Calculated properties

tungsten in Im-3m, ordered alloy with Pd substituting for 1 of 16 W atoms, W$_{15}$Pd (Pm-3m), neutral cell
functional: GGA-PBEsol
mean lattice constant a (of the host's cell): 3.151 Å

titanium nitride in Fm-3m, ordered alloy with Zr substituting for 1 of 8 Ti atoms, neutral Ti7ZrN8 cell of symmetry Fm-3m
functional: RPBE
mean lattice constant a (of the host's cell): 4.324 Å

gallium nitride in P6$_{3}$mc, ordered alloy with Sc substituting for 1 of 8 Ga atoms, hexagonal wurtzite, P3m1-symmetric Ga$_{7}$ScN$_{8}$ simulation cell with no net charge
functional: GGA-PBEsol
mean lattice constant a (of the host's cell): 3.225 Å
mean lattice constant c (of the host's cell): 5.212 Å

indium phosphide in F-43m, ordered alloy with Y substituting for 1 of 8 In atoms, neutral In$_{7}$YP$_{8}$ supercell, space group F-43m
functional: RPBE
mean lattice constant a (of the host's cell): 6.068 Å

molybdenum in Im-3m, ordered alloy with Ti substituting for 1 of 16 Mo atoms, Mo$_{15}$Ti (Pm-3m), neutral cell
functional: r²SCAN
mean lattice constant a (of the host's cell): 3.151 Å